Calculated properties

monoclinic Sc4Se3S2 (C2/m, #12) / r2SCAN / volume 21.5 Å³/atom
(010)-oriented orthorhombic HgAg2GeSeS3 surface (Pmn2_1, #31) / r2SCAN / ionization potential (IP) 5.48 eV
(001)-oriented monoclinic Sn2Cd2SbP3 surface (C2, #5) / r2SCAN / surface energy per unit area 0.57 J/m²
(212)-oriented tetragonal Sn2AgSc surface (P4/mmm, #123) / r2SCAN / workfunction 4.08 eV
AlGe2Bi (I-42d) / r2SCAN+rVV10 / hardening of the highest Raman-active phonon for 1% linear compression 15.9 cm-1
rhombohedral ZnFe3C (R-3m, #166) / r2SCAN / ΔHf 0.09 eV per atom
VSiO3 (C2/c) / r2SCAN / compression modulus 151 GPa
tetragonal Hf3SiO8 (I-42m, #121) / an optimally tuned hybrid (PBE-based, with a spin-orbit correction) / theoretical direct–fundamental bandgap difference (optimally tuned hybrid functional) 0.23 eV
ZnSnF4 (P-1) / HSE06 / theoretical bandgap 4.46 eV
monoclinic AuPdSe4 (P2/m, #10) / Meep, on r2SCAN / wire grid polarizer contrast ratio at 193 nm 18.3 dB / wire-grid transmittance T at λ = 193 nm 27 %
monoclinic NiBiO3 (P2_1/c, #14) / r2SCAN+rVV10 (remark: only rough, in a semimetal) / ωp,mid/ωp,max (principal values) 0.96
monoclinic YSbSe3 (P2_1/m, #11) / r2SCAN / ΔHf -1.21 eV per atom
(11-20)-oriented rhombohedral In2MgLi5 surface (R-3m, #166) / r2SCAN / surface energy per unit area 0.70 J/m²
(10-11)-oriented trigonal TiZnN2 surface (P3m1, #156) / r2SCAN (remark: may be polar) / surface energy per unit area 1.52 J/m²
α-Sm2S3 / r2SCAN / shear elastic modulus 40 GPa / elastic modulus (E) 104 GPa
alpha-Ga2O3 / HSE06 / theoretical minimum vertical gap between the valence and conduction bands 4.89 eV / calculated density 6.47 g/cc / signed distance to the hull of all other phases (positive above) 29 meV atom⁻¹ [lab value: smallest direct gap 5.3 eV (α (corundum)), density 6.4762 g/cm³ (α (corundum type), 297 K, X-ray density)]